Computed values

With PBEsol, we obtain for a single Al atom adsorbed on Pd(111) a nearest-neighbour distance to Pd at the preferred adsorption site of 2.36 Å, an adatom height at the lowest-energy site, relative to the outermost atom of the clean surface of 1.71 Å, a Bader partial charge at the energetically preferred site of 1.28 e, an adatom local spin magnetic moment, magnitude, by Hirshfeld analysis at the energetically most favourable site of 0.00 Bohr magnetons and an energy in the hcp hollow less that in the fcc hollow of -0.064 eV. Calculations on a lone Pd adatom on a single pseudomorphic Pd layer supported on Ru(0001) with r2SCAN+rVV10 (remark: the added element's arrangement is assumed) yield a d_min(adatom–Pd) at the saddle point of the lowest-energy hopping path of 2.53 Å, a h_TS of the easiest hop (zero at the clean surface's outermost atom) of 2.04 Å, a Bader charge at the transition state of the lowest-barrier hop of 0.00 e and an absolute value of the Hirshfeld-projected spin moment on the adatom, easiest-hop TS of 0.00 Bohr magnetons.